Simulation summary

Ir₆FeV₃ (P2₁/m, no. 11) by r²SCAN -> Fe atomic magnetic moment μ(Fe) 2.96 μB
Ag₄ZrHf (P4/mmm, no. 123) by r²SCAN -> magnitude of the spin contribution to the hafnium magnetic moment in the presence of SOC 0.26 μB, magnitude of the spin contribution to the zirconium magnetic moment in the presence of SOC 0.36 μB, total ms (with SOC) 0.10 μB per formula unit
Ga₂ZnSrGe (Imm2, no. 44) by r²SCAN -> absolute value of eQV_zz/h at the zinc nucleus 8.93 MHz, highest NQR transition frequency for Zn 2.58 MHz, germanium electric field gradient (Vzz) -4.91 ×10²¹ V/m², ηQ(Ge) 0.49, absolute value of eQV_zz/h at the germanium nucleus 23.3 MHz, highest NQR transition frequency for Ge 3.80 MHz
Ir₆MgSc₅ (Immm, no. 71), 193Ir Mössbauer spectrum by r²SCAN -> ⟨δ⟩ relative to Ir metal 0.88 mm/s
HoSeF (Pnma) by r²SCAN -> average Ho Bader charge 2.10 e, average Se Bader charge -1.28 e, average F Bader charge -0.82 e
Cs₃Sb₂I₆Br₃ (P3̄m1, no. 164) by r2SCAN+rVV10 -> calculated bandgap 1.6 eV
Sc₆C₃Se₂ (C2/m, no. 12) by r²SCAN -> shear modulus 69.8 GPa, tensile modulus 171 GPa, ν 0.22, D_calc 4.06 g/cc, hydrostatic bulk modulus 101 GPa, universal anisotropy 0.12
FrK₂YbP₂O₈ (P3̄m1, no. 164) by r²SCAN -> valence-band effective DOS at room temperature 8.6e+20 cm⁻³, valence-band separation Ev1 − Ev2 within the VBM spin channel 0.00 eV, energy distance to the opposite-spin VBM 0.16 eV